Formula  Symmetry  Case  Theory  Surface energy per unit area [J/m2]
As4CrV3Zr4(11-2) surface  Pm  -  DFT-PBEsol  1.96
Fr2SrCdAt6  I4/m  (121) surface  r²SCAN+rVV10  0.24